DFT results

According to PBE, a (001) film of PdAu2 (about 12 Å thick, with Li for the outermost Au) has a vacuum work function of 2.71 eV. According to r²SCAN, the (100) Ti2IrNiGe2 surface [Pmn21] (3.9 Å film) has a vacuum work function of 4.55 eV. At the PBEsol level, the (101) CuO surface [P42/mmc] (5.0 Å film) shows a vacuum work function of 5.59 eV. In experiments on CuO (C2/c), the work function is 5.34 eV (photoelectric threshold of semiconductor, surface possibly not fully clean). At the r²SCAN level, the (110) surface of CoNi4Al5 [P4/mmm] (8.0 Å film) shows a vacuum work function of 4.81 eV. At the r²SCAN level, the (110) B2 FeRh surface [Pm-3m] (12.6 Å film) shows a vacuum work function of 4.82 eV. According to r²SCAN, the (110) surface of CrB4 [Immm] (9.7 Å film) (remark: doubtful) has a vacuum work function of 5.31 eV. At the HSE06 level, a film, in (11-20) orientation, of ordered Sc0.5In0.5N (about 8 Å thick ({110} on the underlying cubic axes), with Sb for the outermost N) (remark: doubtful: this k-mesh is coarse for a metal) shows a vacuum work function of 4.05 eV. At the r²SCAN level, the (001) CoPd surface [C2/m] (13.1 Å film) shows a vacuum work function of 4.49 eV. According to revPBE+D3(BJ), the (010) BaPI surface [Cc] (10.2 Å film) (remark: doubtful: the cells may differ in a second way, such as a distortion that only some of them made, so their differences needn't come from the stated change) has a vacuum work function of 4.11 eV. According to r2SCAN+rVV10, the (100) Fe2PtPd surface [I4/mmm] (5.7 Å film) has a vacuum work function of 4.83 eV. At the PBEsol level, the (100) PdNiSi2 surface [Pmn21] (11.9 Å film) shows a vacuum work function of 4.75 eV. At the PBEsol level, the (010) FeB-type YNi surface (8.1 Å film) shows a vacuum work function of 3.46 eV. At the PBEsol level, a film, in (0001) orientation, of Al3Ni2 (about 10 Å thick, with In for the outermost Al) shows a vacuum work function of 3.99 eV. According to PBEsol, the (110) surface of HfTiN2 [P4/mmm] (6.5 Å film) has a vacuum work function of 2.43 eV. At the LDA level, a film, in (0001) orientation, of LaAl3 (about 9 Å thick, with In for the outermost Al) shows a vacuum work function of 3.89 eV. According to LDA, an isolated sheet of Hf2Sn2Te3SSe4 (remark: doubtful) has a vacuum work function of 5.79 eV. At the WC level, the (110) PtSn4-type IrSn4 surface (5.6 Å film) shows a vacuum work function of 4.34 eV. At the r²SCAN level, the (10-11) anti-CdI2-type Ti2O surface (11.4 Å film) shows a vacuum work function of 3.48 eV. According to revPBE, the (100) TiNbO4 surface [I-4m2] (5.9 Å film) has a vacuum work function of 3.20 eV. According to r2SCAN+rVV10, the (11-20) VWCN surface [R3m] (9.0 Å film) has a vacuum work function of 4.48 eV. At the PBE+D3(BJ) level, an isolated sheet of ordered Sb2Se1.5Te1.5 [P-1] (2 layers) shows a vacuum work function of 4.75 eV. At the r2SCAN+rVV10 level, the (0001) HfNi3 surface [R-3m] (12.7 Å film) shows a vacuum work function of 4.69 eV. According to PBEsol, a film, in (11-20) orientation, of NiAs (about 7 Å thick, with Fe for the outermost Ni) has a vacuum work function of 4.95 eV. At the PBE level, the (11-20) surface of TaSiC2 [P63mc] (8.1 Å film) shows a vacuum work function of 4.04 eV.